DFT-PBEsol predicts that Ti7MnGe4 [C2/m] has an average DOS within approximately ±0.4 eV of the Fermi level of 0.725 states/eV per atom.
r2SCAN+rVV10 predicts that tetragonal Co6ZrHfSc4 [I4/mmm, no. 139] has an average DOS within approximately ±0.4 eV of the Fermi level of 0.392 states/eV per atom, a spin polarisation near the Fermi level of 37.07 % and a maximum atom-resolved spin moment of 1.171 Bohr magnetons.
DFT-r2SCAN predicts that orthorhombic SnAl5Fe4Mn2 [Imm2, no. 44] has an average DOS within approximately ±0.4 eV of the Fermi level of 0.530 states/eV per atom, a spin polarisation near the Fermi level of -41.42 %, a highest phonon frequency at q = 0 for the cell used in the calculation of 382.2 cm^-1, a maximum atom-resolved spin moment of 3.048 Bohr magnetons and an enthalpy of mixing ΔH_mix from the Cmmm end members MnFe2Sn3 and MnFe2Al3 of -8.207 meV per atom.
DFT-PBEsol predicts that monoclinic LaLuSbBi [Cm, no. 8] has an average DOS within approximately ±0.4 eV of the Fermi level of 0.195 states/eV per atom and a highest phonon frequency at q = 0 for the cell used in the calculation of 142.2 cm^-1.
DFT-r2SCAN predicts that W2Mo2Si7Ge [I4mm] has an average DOS within approximately ±0.4 eV of the Fermi level of 0.107 states/eV per atom.
DFT-r2SCAN predicts that tetragonal Co6NbHfSc4 [I4/mmm, no. 139] has an average DOS within approximately ±0.4 eV of the Fermi level of 0.418 states/eV per atom, a spin polarisation near the Fermi level of 51.75 % and a maximum atom-resolved spin moment of 1.250 Bohr magnetons.
DFT-r2SCAN predicts that orthorhombic NbTa2CN2 [Ama2, no. 40] has an average DOS within approximately ±0.4 eV of the Fermi level of 0.224 states/eV per atom.
DFT-r2SCAN gives CuS [P63mc] (+1.2% biaxial strain in the (0001) plane) an average DOS within approximately ±0.4 eV of the Fermi level of 0.789 states/eV per atom, a ΔE vs. the undeformed cell of 1.932 meV per atom and a ⟨σ∥⟩ (tension positive) of 1.472 GPa.
MS-B86bl predicts that monoclinic Ge4Sn2SiC [Pm, no. 6] has an average DOS within approximately ±0.4 eV of the Fermi level of 0.199 states/eV per atom.
AM05 predicts that orthorhombic In2NiY [Cmcm, no. 63] has an average DOS within approximately ±0.4 eV of the Fermi level of 0.475 states/eV per atom.
OFR2 gives trigonal Cu2Ni [P-3m1, no. 164] an average DOS within approximately ±0.4 eV of the Fermi level of 0.654 states/eV per atom.
DFT-r2SCAN predicts that orthorhombic Ga2ZrLuLa [F222, no. 22] has an average DOS within approximately ±0.4 eV of the Fermi level of 0.962 states/eV per atom, a highest phonon frequency at q = 0 for the cell used in the calculation of 212.4 cm^-1 and an enthalpy of mixing ΔH_mix from the I4/mmm end members LaLu2Ga2 and LaZr2Ga2 of 37.43 meV per atom.
HLE17 gives orthorhombic PbPtS [Pca21, no. 29] an average DOS within approximately ±0.4 eV of the Fermi level of 0.235 states/eV per atom.
r2SCAN+rVV10 predicts that tetragonal SnFeCd [P4/nmm, no. 129] has an average DOS within approximately ±0.4 eV of the Fermi level of 0.536 states/eV per atom, a highest phonon frequency at q = 0 for the cell used in the calculation of 213.4 cm^-1 and a maximum atom-resolved spin moment of 2.879 Bohr magnetons.
optB86b-vdW gives ZrTiSi2 [Amm2] an average DOS within approximately ±0.4 eV of the Fermi level of 0.425 states/eV per atom.
DFT-HSE06 gives cubic Cd2Cu [Fm-3m, no. 225] an average DOS within approximately ±0.4 eV of the Fermi level of 0.335 states/eV per atom and a highest phonon frequency at q = 0 for the cell used in the calculation of 166.2 cm^-1.
DFT-PBEsol predicts that Sn3Si5Ge8 [R3m] has an average DOS within approximately ±0.4 eV of the Fermi level of 0.098 states/eV per atom, a G_Hill of 41.37 GPa, an E_Hill of 102.7 GPa, an elastic modulus C11 of 123.2 GPa, an elastic modulus C12 of 40.44 GPa and an elastic modulus C13 of 32.09 GPa.
DFT-PBEsol gives orthorhombic Ga2Fe2RhCo3 [Fmmm, no. 69] an average DOS within approximately ±0.4 eV of the Fermi level of 0.639 states/eV per atom, a spin polarisation near the Fermi level of -23.64 %, a G_Hill of 76.39 GPa, an E_Hill of 204.1 GPa, a highest phonon frequency at q = 0 for the cell used in the calculation of 309.4 cm^-1 and a maximum atom-resolved spin moment of 2.857 Bohr magnetons.
r2SCAN+D4 gives monoclinic InAl3Ag4Mg2Sr2 [Cm, no. 8] an average DOS within approximately ±0.4 eV of the Fermi level of 0.372 states/eV per atom and an enthalpy of mixing ΔH_mix from the P-3m1 end members SrMgAg2In2 and SrMgAg2Al2 of 2.939 meV per atom.
DFT-PBEsol gives monoclinic AlHf2SiGe [Cm, no. 8] an average DOS within approximately ±0.4 eV of the Fermi level of 0.386 states/eV per atom, a highest phonon frequency at q = 0 for the cell used in the calculation of 427.3 cm^-1 and an enthalpy of mixing ΔH_mix from the Immm end members Hf2AlSi2 and Hf2AlGe2 of 4.395 meV per atom.
DFT-PBEsol gives BaSi2 [P63/mmc] (on the lattice of SrSi2) an average DOS within approximately ±0.4 eV of the Fermi level of 0.401 states/eV per atom, a directionally averaged bare plasma frequency of 4.411 eV, a free-carrier plasma energy in the ab plane of 4.777 eV, a Drude plasma frequency for light polarized along c of 3.570 eV, an orientation-averaged ρλ product of 17.15 10⁻¹⁶ Ω m² and a basal-plane ρλ of 15.16 10⁻¹⁶ Ω m².
TASK gives trigonal W3Ti2S4Se6 [P3m1, no. 156] an average DOS within approximately ±0.4 eV of the Fermi level of 0.369 states/eV per atom.
DFT-PBEsol gives CaMgAg2Zn [F222] an average DOS within approximately ±0.4 eV of the Fermi level of 0.460 states/eV per atom and a highest phonon frequency at q = 0 for the cell used in the calculation of 243.7 cm^-1.
DFT-PBEsol predicts that AlB2P3 [P3m1] (at 7.5 GPa) has an average DOS within approximately ±0.4 eV of the Fermi level of 0.164 states/eV per atom.